DFT results

| crystal | symmetry | system | theory | remark | result |
|---|---|---|---|---|---|
| HfNi4As2 | P42/mnm | (001) surface, 7.5 Å film | revPBE | - | electron work function 4.27 eV |
| monoclinic GeSi2N4 | P2_1/m | (0 1 0) surface plane, 7.4-Å-thick slab | revPBE+D3 | doubtful: it includes the strain energy of another functional's geometry | specific surface energy 2.70 J m⁻² |
| rutile-type CaBr2 | P42/mnm | (001) surface, 11.0 Å film | PBEsol+D3 | - | IP 6.33 eV |
| rhombohedral GaIn4PAs4 | R3m | (11-20) surface plane, 6.3-Å-thick slab | PBEsol | - | IP 5.01 eV |
| HfZrO4 | P212121 | - | PBEsol | - | mass per unit volume 8.044 g/cm^3; mean distance to the closest neighbouring atom 2.090 Å; length of lattice vector a 5.166 Å; length of lattice vector b 5.272 Å; cell parameter along the c axis 10.12 Å; average distance between Hf and its 7 nearest neighbours 2.132 Å |
| trigonal Al6Cu2NiCo | P3m1 | Au_Cu (next to 8 Al and 3 Co), 1 of 6 replaced | PBEsol | - | substitution energy -0.24 eV |
| hexagonal MoHfN2 | P-6m2 | (11-20) surface plane, 7.2-Å-thick slab | PBEsol | - | electron work function 3.21 eV |
| NiCuAl | I4mm | (110) surface, 6.2 Å film | PBEsol | - | mean distance to the closest neighbouring atom 2.421 Å; distance between the top and bottom atomic planes of the slab 4.292 Å; minimum atomic pair distance r_min 2.350 Å |